Computed values

the aqueous reaction H2O + Sn(OH)3(OIn(OH)2(H2O)) → In(OH)3(H2O) + Sn(OH)4, undissociated molecules at 1 mol/L in pure water, no explicit solvent by DLPNO-CCSD(T)/CBS//B3LYP-D4 plus ωB97M-V/SMD solvation (remark: checked against only a few measurements) => ΔG of reaction (25 °C) 2.1 kJ mol⁻¹
clean TiN(100), inhibitor layer of hexanethiol (bound by HexSH → C6H13S* + ½ H2), in-plane cell area 1.78 nm² by r2SCAN+rVV10 (remark: this method missed its lab check on layers' densities and losses; its electronic state is in doubt) => differential reaction energy per molecule between coverages of 5.6 and 6.2 nm⁻² 0.47 eV
ZnMe2 adsorbed on Si0.5Ge0.5(100)-(2×1), with one H on each dimer atom, molecular adsorption, coverage 0.82 nm⁻² by ωB97M-V//r2SCAN+rVV10 (remark: not checked against measurements; one random arrangement of the alloy; at best metastable, as a reacted form is lower in r2SCAN+rVV10) => E_ad (negative values indicate attraction to the surface) -0.44 eV
gas-phase reaction AlMe2(OMe) → AlHMe2 + HCHO by ωB97M-V//PBE0-D3(BJ) (remark: not checked against measurements) => ΔH(298 K) of reaction 226.0 kJ mol⁻¹, ΔG (298 K, 1 bar) 183 kJ mol⁻¹, ΔG (500 K, 1 bar) 153 kJ mol⁻¹, ΔG (700 K, 1 bar) 122 kJ mol⁻¹
HfCl₄ on hydroxylated β-Ga₂O₃(010) with 5.8 μ1-OH and 5.8 bridging OH per nm², molecular adsorption, coverage 0.73 nm⁻² by rev-vdW-DF2//r2SCAN+rVV10 (remark: not checked against measurements) => E_ad (negative values indicate attraction to the surface) -2.13 eV
SiO₂ (amorphous), one HF molecule by transition-state theory on PBE0-D3(BJ) on r2SCAN+rVV10 geometries (remark: not checked against measurements; a learned potential made the glass; may hold only below about 10^4 Pa; uncertain by an order of magnitude or more; a real film may be far more permeable; in some cells a lower path may be missing, or one of the path's saddles is unconfirmed, so the barrier may be too low) => common logarithm of the infinite-dilution permeability in mol m⁻¹ s⁻¹ Pa⁻¹ at T = 25 °C (median of 5 supercells) -17.9
m-ZrO₂, vacancy–C defect pair (V_O–C_O), charge 0, on the O site with 3 Zr at 2.05 to 2.16 Å and the O site with 4 Zr at 2.15 to 2.27 Å, atom: O with 4 Zr at 2.05 to 2.31 Å, 4.1 Å from the defect by PBEsol ΔSCF on r2SCAN geometries (remark: such values missed their lab check) => O 1s XPS chemical shift vs. the equivalent site in the defect-free crystal 0.34 eV, O 1s core-level shift with respect to the site-averaged pristine bulk value 0.57 eV
N migration along a Σ3 [11̄0](112) symmetric tilt boundary of bcc-Mo by r2SCAN (remark: this method missed its lab check) => activation enthalpy of diffusion in the [11̄0] direction, including any defect formation enthalpy 1.66 eV, activation enthalpy of diffusion in the [111̄] direction, including any defect formation enthalpy 1.79 eV, activation energy in the easiest direction minus the bulk value 0.87 eV, effective boundary activation energy with segregation, Q_gb + E_seg, minus the bulk activation energy (lowest-Q direction) -0.59 eV